Computed values

a-In–Ga–Zn–O with cation ratio In:Ga:Zn = 3:2:1, Ga atom (with a share of the trapped electrons; neighbours O at 1.88, 1.91 and 1.98 Å; nearest metal In at 2.63 Å; 1.59 Å from the defect) at an O vacancy holding one H (charge -1; as H on metal; the missing O was bonded to 2 In, 1 Ga and 1 Zn; nearest metals Ga at 1.6 Å, In at 2.1 Å, In at 2.2 Å, Zn at 2.9 Å and Zn at 3.0 Å) by r²SCAN (remark: not checked against measurements; a learned potential made the glass; it may ionize in a larger cell; metals trap two of the electrons, and in HSE06 such forms are almost never as stable as charge +1; without the cell's charged background, about 0.2 eV higher per unit of positive charge; with the core hole its sign may differ) → ΔE_B(Ga 1s, initial state) with respect to the pristine-film Ga average -0.10 eV, initial-state Ga 1s core-level binding energy shift relative to the same atom in the defect-free structure -0.14 eV
BSG (Si30B8O72, B:Si = 4:15), reaction Si-O + H2 → Si-H + H-O of one molecule with one Si-O bond, at one 1.62 Å bond picked for a low transition state, with the attacked Si bonded to 4 O, and the leaving O to 1 B and 1 Si at an angle of 136° to the bond, before the molecule comes by r²SCAN+rVV10 (remark: the glass is a bond-switching model) → atoms-in-molecules (AIM) charge on the Si undergoing attack 3.26 e, Bader charge q(O) of the leaving atom -1.63 e
dissociative electron ionisation of isolated VCl3(NiPr2) (products: VCl3, rearranged NiPr2⁺, 2 e⁻) by B2GP-PLYP-D3(BJ)//ωB97X-D3(BJ) (remark: not checked against measurements; spin-contaminated) → 0 K thermochemical threshold energy 6.96 eV
interstitial H near the GeO2/Ge(111) interface, 1.5 Å into the amorphous GeO2 from interface 1, bonded to 1 O at charge +1, bonded to 1 O at charge -1 by r²SCAN (remark: one site in one model; the H stays a proton, with its electrons on the stack's own atoms; the same calculation in HSE06 missed its lab check) → effective electron correlation energy, U_eff, of the defect in charge state 0 0.04 eV
amorphous In-Ga-Zn oxide (In:Ga:Zn = 2:3:1), Ga atom (bonded to 5 O; to 6 O without the defect; 2.20 Å from the defect) at an O vacancy (charge 0; the missing O was bonded to 2 In and 2 Ga; nearest metals Ga at 1.6 Å, In at 2.0 Å, In at 2.2 Å, Ga at 2.2 Å and Zn at 3.5 Å) by r²SCAN (remark: such values missed their lab check; a learned potential made the glass) → quadrupole interaction constant C_Q of the ⁷¹Ga nucleus 17.8 MHz, asymmetry parameter η of the electric field gradient tensor 0.73
bare InAs(110), etch step *InF2 + F2(g) → *InF2-F + F (on 1 As and 1 In) (F2 splitting its F-F bond; once the site has reacted with 2 F2), 1.57 nm² cell by HSE06-D3(BJ)//r²SCAN+rVV10 (remark: not checked against measurements) → binding energy of the reactant on the surface before reaction (negative if bound) -0.05 eV, energy of reaction, separated reactants to product -5.13 eV
amorphous Ga-Zn oxide (Ga:Zn = 2:1), O atom (bonded to 2 Ga and 1 Zn; 2.89 Å from the defect) at an O vacancy (charge +2; the missing O was bonded to 3 Ga; nearest metals Ga at 2.1 Å, Ga at 2.1 Å, Ga at 2.6 Å, Ga at 2.8 Å and Zn at 2.9 Å) by HSE06 on r²SCAN geometries (remark: such values missed their lab check; a learned potential made the glass) → ¹⁷O quadrupole coupling constant (C_Q) 6.03 MHz
Si(100)-(2×1), with one H on each dimer atom, band of the Si-H stretch of SiH bonded to three Si (the 3rd highest in wavenumber of 3 such; one mode per cell) at the reacting site after the step Si-H* + Ir(acac)3 → Si-Ir(acac)2* + Hacac, 1.2 nm² cell by rev-vdW-DF2 (remark: not checked against measurements; the product may have lower forms) → integrated IR absorption intensity per cell, polarised along the surface normal 12 km/mol
(Sc, V) co-doped monoclinic ZrO2 (P21/c) with 3.12% Sc and 3.12% V on the cation sites, stress-free, one quasi-random Zr30ScVO64 cell by HSE06 on r²SCAN+rVV10 geometries (remark: not checked against measurements) → calculated energy gap (counting any defect levels) 3.16 eV
reaction intermediate of WH3F3 + BH3 → WH4F2 + BH2F (ligand exchange, gas phase), singlet, with both the old and the new bonds by ωB97X-D3(BJ) → B-F internuclear distance for the bond formed in going from reactants to products 1.53 Å, Mayer bond order of the B–F bond formed in the reaction 0.64
clean GaN(10-10) with adsorbed XeF2, coverage 1.01 per nm², intact by RPBE-D3//r²SCAN+rVV10 (remark: not checked against measurements; at best metastable, as a reacted form is lower in r2SCAN+rVV10) → E_slab+ads − E_slab − E_ads,free -0.83 eV
initially pristine α-Al2O3(1-102) after substitution of 2 Cl for each of 1.6 O atoms per nm², 1.22 nm² cell by r²SCAN+rVV10 (remark: a rebuilt layer, which a real surface needn't reach) → valence band maximum of the slab's upper half relative to vacuum -7.52 eV, E_CBM − E_vac for the slab's top half -2.38 eV
cubic GaAs, Sn(Ga)–H(i) pair, charge +1, spin 1/2, about C3v symmetry, nucleus: Ga with 4 As at 2.44 to 2.48 Å and 1 H at 2.74 Å, 4.1 Å from the atom with the most spin, mean of 3 alike by r²SCAN on HSE06 geometries (remark: this charge is never the stable one) → atomic spin population (Voronoi partitioning) 0.013 electrons
fluorinated m-HfO2(-111) slab with 18.3 F atoms per nm² of surface, Cl atom (bonded to Mo; one of 4 alike) of intact adsorbed MoOCl4, coverage 0.76 per nm² by HSE06 ΔSCF on r²SCAN+rVV10 geometries (remark: not checked against measurements; the surface is metastable, as it has a lower form) → Cl 2p3/2 binding energy minus that of Cl bonded to Mo in gaseous MoOCl4 -1.15 eV
aqueous Si-N scission of Si(NH2)2(OH)-N(SiH3)2 (SiN cluster model) by 2 HF, 3 further explicit waters, etchant at 1 mol/L, its parts already together, an alternative to the lowest path found, associative path by ωB97M-V/C-PCM//B3LYP-D4 (remark: this method missed its lab check; the vibrations don't confirm a saddle; ωB97M-V's Si-N barriers are far below those from measured etch rates) → ΔG‡ at 25 °C (maximum rise in G from the reactants or any prior minimum) 83.3 kJ/mol
a single Mn adatom at a close-packed step of Ir(100) by transition-state theory on PBEsol with r²SCAN+rVV10's prefactor (remark: the same calculation in r2SCAN+rVV10 missed its lab check on barriers) → k_terrace per path for hopping (T = 25 °C) 0.050 s⁻¹, k_terrace per path for hopping (T = 100 °C) 30 s⁻¹, k_terrace per path for hopping (T = 250 °C) 46000 s⁻¹, k_terrace per path for hopping (T = 400 °C) 2.6e+06 s⁻¹